triclinic CsInSn₂Se₆ (P1) by hybrid DFT (HSE06) => calculated band gap E_g 2.27 eV [experiment: CsInSn2Se6 (trigonal): band gap 1.78 eV]
orthorhombic Ca₂FeP₂ (Ibam) by DFT (PBE) => E_form -0.88 eV per atom